Relaxed structures from a DFT study of Hf(NMe2)4 adsorbed on bare InAs(110)

They can include metastable forms and reference structures, such as a clean host or a free molecule. Learned potentials proposed many of the starting structures, and made any amorphous part.

A slab (As30C8H24HfIn30N4), relaxed in r2SCAN+rVV10 with the first 24 atoms held:
97
Lattice="12.9027 0 0 0 12.1648 0 0 0 33" pbc="T T F"
As 2.15 1.718 5.001
As 6.451 1.719 5
As 10.752 1.718 5.001
As 2.151 7.801 5
As 6.451 7.801 5
As 10.752 7.801 5
In 0 0.429 5.724
In 4.301 0.43 5.723
In 8.601 0.43 5.723
In 0 6.512 5.723
In 4.301 6.512 5.723
In 8.602 6.512 5.723
In 2.15 3.001 7.326
In 6.451 3 7.326
In 10.753 3.001 7.326
In 2.151 9.083 7.326
In 6.451 9.083 7.326
In 10.752 9.083 7.326
As 0 4.536 7.421
As 4.301 4.535 7.42
As 8.602 4.535 7.42
As 0 10.617 7.421
As 4.301 10.618 7.421
As 8.602 10.618 7.421
As 2.147 1.492 9.528
As 6.445 1.489 9.526
As 10.745 1.504 9.538
In 0.007 6.121 9.538
In 4.296 6.115 9.536
In 8.607 6.116 9.538
As 2.155 7.673 9.581
As 6.451 7.661 9.581
As 10.754 7.664 9.574
In 4.294 12.102 9.623
In 8.599 12.114 9.605
In 12.895 12.125 9.582
As 0.002 4.517 11.615
As 4.275 4.483 11.601
As 8.618 4.512 11.623
In 2.134 2.961 11.719
In 6.457 3.019 11.668
In 10.764 2.989 11.726
In 2.171 9.104 11.847
In 6.434 9.085 11.847
In 10.717 9.106 11.826
As 12.896 10.62 11.767
As 8.579 10.662 11.81
As 4.308 10.669 11.851
In 4.226 6.388 13.333
In 12.871 6.438 13.344
In 0.008 0.485 13.412
In 8.6 6.427 13.358
In 8.669 0.408 13.647
In 4.302 0.41 13.708
As 6.477 1.858 14.003
As 2.123 1.829 14.088
As 10.806 1.848 14.09
As 6.394 7.601 14.08
As 2.114 7.693 14.113
As 10.737 7.722 14.112
H 8.668 9.691 14.741
H 7.005 10.131 15.055
H 4.687 9.705 15.182
H 3.039 10.328 15.325
C 8.021 10.187 15.474
N 8.409 11.579 15.712
C 4.034 10.337 15.789
N 4.554 11.707 15.877
H 10.451 11.118 16.051
H 8.55 2.291 16.374
H 8.045 9.595 16.394
Hf 6.552 0.218 16.48
H 2.641 0.263 16.48
C 9.614 11.627 16.545
H 7.557 3.724 16.584
H 9.913 0.495 16.729
C 3.69 0.307 16.793
H 3.965 1.367 16.797
H 3.929 9.879 16.778
C 7.885 2.798 17.081
H 5.971 9.458 17.311
N 6.753 1.966 17.445
H 9.429 11.132 17.506
H 3.763 12.074 17.814
H 5.382 3.503 17.915
H 8.481 3.066 17.964
N 6.59 11.281 18.201
C 6.228 9.875 18.284
C 5.873 2.634 18.376
H 5.101 1.954 18.74
H 7.058 9.277 18.688
H 5.368 9.722 18.953
H 6.43 3.001 19.25
H 7.316 0.618 19.481
C 7.011 11.739 19.514
H 7.859 11.144 19.885
H 6.202 11.632 20.252

A slab (As30C8H24HfIn30N4), relaxed in r2SCAN+rVV10 with the first 24 atoms held:
97
Lattice="12.9027 0 0 0 12.1648 0 0 0 33" pbc="T T F"
As 2.15 1.718 5.001
As 6.451 1.719 5
As 10.752 1.718 5.001
As 2.151 7.801 5
As 6.451 7.801 5
As 10.752 7.801 5
In 0 0.429 5.724
In 4.301 0.43 5.723
In 8.601 0.43 5.723
In 0 6.512 5.723
In 4.301 6.512 5.723
In 8.602 6.512 5.723
In 2.15 3.001 7.326
In 6.451 3 7.326
In 10.753 3.001 7.326
In 2.151 9.083 7.326
In 6.451 9.083 7.326
In 10.752 9.083 7.326
As 0 4.536 7.421
As 4.301 4.535 7.42
As 8.602 4.535 7.42
As 0 10.617 7.421
As 4.301 10.618 7.421
As 8.602 10.618 7.421
As 2.151 1.492 9.528
As 6.449 1.489 9.527
As 10.748 1.504 9.537
In 0.01 6.12 9.538
In 4.3 6.114 9.536
In 8.61 6.116 9.538
As 2.159 7.673 9.582
As 6.454 7.66 9.58
As 10.757 7.664 9.574
In 4.298 12.102 9.623
In 8.603 12.113 9.607
In 12.899 12.125 9.582
As 0.009 4.515 11.614
As 4.282 4.482 11.602
As 8.626 4.511 11.623
In 2.142 2.96 11.721
In 6.464 3.017 11.67
In 10.771 2.987 11.725
In 2.178 9.104 11.847
In 6.442 9.084 11.847
In 10.724 9.105 11.827
As 0 10.62 11.767
As 8.586 10.66 11.811
As 4.315 10.668 11.851
In 4.236 6.388 13.333
In 12.881 6.435 13.343
In 0.017 0.485 13.413
In 8.612 6.426 13.357
In 8.679 0.405 13.65
In 4.313 0.408 13.709
As 6.487 1.856 14.005
As 2.133 1.827 14.09
As 10.815 1.848 14.09
As 6.405 7.599 14.078
As 2.122 7.691 14.113
As 10.748 7.721 14.112
H 8.713 9.69 14.762
H 7.041 10.111 15.065
H 4.722 9.699 15.167
H 3.068 10.306 15.309
C 8.055 10.182 15.488
N 8.425 11.581 15.719
C 4.061 10.322 15.776
N 4.568 11.696 15.873
H 10.47 11.139 16.066
H 8.542 2.305 16.375
H 8.081 9.598 16.412
H 2.646 0.23 16.472
Hf 6.562 0.214 16.48
H 7.554 3.734 16.625
C 9.628 11.647 16.553
H 9.921 0.519 16.727
C 3.694 0.282 16.79
H 3.959 1.344 16.802
H 3.959 9.857 16.762
C 7.883 2.798 17.098
H 5.996 9.45 17.306
N 6.754 1.958 17.452
H 9.445 11.161 17.519
H 3.767 12.043 17.809
H 8.487 3.046 17.982
H 5.388 3.486 17.964
N 6.599 11.276 18.201
C 6.241 9.868 18.282
C 5.878 2.604 18.402
H 5.104 1.917 18.747
H 7.07 9.274 18.693
H 5.376 9.712 18.942
H 6.437 2.945 19.284
H 7.317 0.612 19.485
C 7.006 11.735 19.518
H 7.846 11.137 19.9
H 6.188 11.634 20.247

A slab (As30C8H24HfIn30N4), relaxed in r2SCAN+rVV10 with the first 24 atoms held:
97
Lattice="12.9027 0 0 0 12.1648 0 0 0 33" pbc="T T F"
As 2.15 1.718 5.001
As 6.451 1.719 5
As 10.752 1.718 5.001
As 2.151 7.801 5
As 6.451 7.801 5
As 10.752 7.801 5
In 0 0.429 5.724
In 4.301 0.43 5.723
In 8.601 0.43 5.723
In 0 6.512 5.723
In 4.301 6.512 5.723
In 8.602 6.512 5.723
In 2.15 3.001 7.326
In 6.451 3 7.326
In 10.753 3.001 7.326
In 2.151 9.083 7.326
In 6.451 9.083 7.326
In 10.752 9.083 7.326
As 0 4.536 7.421
As 4.301 4.535 7.42
As 8.602 4.535 7.42
As 0 10.617 7.421
As 4.301 10.618 7.421
As 8.602 10.618 7.421
As 2.157 1.486 9.518
As 6.454 1.494 9.532
As 10.758 1.507 9.54
In 4.308 6.117 9.536
In 8.596 6.116 9.54
In 12.895 6.121 9.535
As 2.151 7.662 9.581
As 6.45 7.673 9.581
As 10.747 7.667 9.575
In 0 12.115 9.606
In 4.308 12.101 9.625
In 8.609 12.126 9.583
In 2.145 3.025 11.648
As 4.329 4.487 11.602
As 8.597 4.522 11.625
As 12.883 4.513 11.616
In 6.466 2.961 11.727
In 10.738 2.992 11.729
In 2.164 9.084 11.848
In 6.431 9.106 11.845
In 10.786 9.109 11.827
As 8.607 10.624 11.77
As 0.021 10.664 11.814
As 4.293 10.664 11.852
In 4.374 6.393 13.335
In 8.594 0.489 13.419
In 8.627 6.449 13.351
In 12.9 6.423 13.354
In 4.295 0.403 13.712
In 12.836 0.413 13.654
As 2.121 1.856 13.97
As 6.475 1.826 14.096
As 10.7 1.852 14.097
As 2.202 7.597 14.08
As 6.481 7.707 14.118
As 10.769 7.726 14.114
H 0.033 9.707 14.67
H 1.663 10.182 15.092
H 3.797 9.747 15.237
C 0.626 10.186 15.458
H 5.451 10.286 15.531
N 0.173 11.552 15.737
C 4.417 10.366 15.89
H 11.074 10.889 15.929
N 3.971 11.765 15.881
H 0.571 9.546 16.344
Hf 1.98 0.298 16.499
H 5.871 0.344 16.504
H 1.915 4.089 16.465
C 11.806 11.504 16.467
H 11.386 0.34 16.573
H 3.426 3.21 16.662
C 4.821 0.356 16.818
H 4.526 1.411 16.856
H 4.39 9.94 16.899
H 12.672 2.991 17.115
C 2.448 3.378 17.115
N 1.709 2.143 17.24
H 2.275 9.563 17.537
H 11.953 11.066 17.463
C 0.38 2.367 17.782
H 4.75 12.1 17.829
H 12.757 1.418 17.932
H 2.595 3.855 18.094
N 2.009 11.52 18.31
C 2.146 10.082 18.486
H 0.427 2.86 18.763
H 1.265 9.652 18.986
H 3.019 9.845 19.112
H 1.898 1.07 19.523
C 1.951 12.152 19.617
H 1.081 11.804 20.193
H 2.844 11.905 20.21

A slab (As30C8H24HfIn30N4), relaxed in r2SCAN+rVV10 with the first 24 atoms held:
97
Lattice="12.9027 0 0 0 12.1648 0 0 0 33" pbc="T T F"
As 2.15 1.718 5.001
As 6.451 1.719 5
As 10.752 1.718 5.001
As 2.151 7.801 5
As 6.451 7.801 5
As 10.752 7.801 5
In 0 0.429 5.724
In 4.301 0.43 5.723
In 8.601 0.43 5.723
In 0 6.512 5.723
In 4.301 6.512 5.723
In 8.602 6.512 5.723
In 2.15 3.001 7.326
In 6.451 3 7.326
In 10.753 3.001 7.326
In 2.151 9.083 7.326
In 6.451 9.083 7.326
In 10.752 9.083 7.326
As 0 4.536 7.421
As 4.301 4.535 7.42
As 8.602 4.535 7.42
As 0 10.617 7.421
As 4.301 10.618 7.421
As 8.602 10.618 7.421
In 4.31 0.02 9.545
In 8.603 0.026 9.541
In 12.894 0.019 9.545
As 2.15 7.591 9.548
As 6.441 7.586 9.532
As 10.759 7.591 9.536
As 2.15 1.559 9.557
As 6.451 1.578 9.579
As 10.754 1.579 9.577
In 4.299 6.038 9.604
In 12.9 6.041 9.604
In 8.602 6.05 9.584
As 8.602 10.514 11.569
As 0.013 10.604 11.65
As 4.288 10.602 11.648
In 6.418 9.041 11.74
In 2.149 9.06 11.749
In 6.429 3.015 11.835
In 10.772 3.014 11.833
In 2.143 3.057 11.753
As 8.601 4.534 11.764
As 0.001 4.599 11.817
As 4.294 4.59 11.816
In 10.788 9.042 11.751
In 8.59 0.253 13.282
In 4.303 0.385 13.35
In 12.884 0.386 13.354
In 8.608 6.568 13.409
In 0.071 6.458 13.727
In 4.244 6.461 13.706
As 6.502 1.567 14.086
As 10.681 1.561 14.08
As 2.144 1.701 14.053
As 6.458 7.862 14.084
As 10.757 7.86 14.095
As 2.158 7.981 14.123
H 12.867 3.381 14.865
H 4.379 3.386 15.004
H 11.37 4.316 14.957
H 5.862 4.335 15.092
C 12.293 4.064 15.495
C 4.919 4.119 15.61
N 0.169 5.281 15.788
N 4.122 5.345 15.784
H 11.247 6.211 16.34
H 11.99 3.529 16.401
H 5.896 6.351 16.368
H 5.187 3.66 16.57
Hf 2.163 4.793 16.552
C 12.272 6.111 16.712
C 4.861 6.234 16.706
H 4.41 7.226 16.727
H 12.688 7.115 16.794
H 3.904 2.001 16.885
H 2.042 7.664 17.018
H 2.503 0.962 17.124
N 2.139 3.007 17.448
C 3.017 1.856 17.499
H 0.33 1.943 17.744
H 12.226 5.667 17.715
H 4.876 5.827 17.724
C 2.089 7.358 18.071
C 0.917 2.752 18.198
H 0.284 3.644 18.246
N 2.156 5.913 18.207
H 3.336 1.657 18.531
H 2.973 7.836 18.513
H 1.201 7.764 18.574
H 1.147 2.466 19.233
C 2.261 5.525 19.598
H 2.37 4.446 19.69
H 3.134 5.998 20.068
H 1.376 5.84 20.169
